r2SCAN gives ScRu3C in Pm-3m a volume of 13.3 Å³ per atom.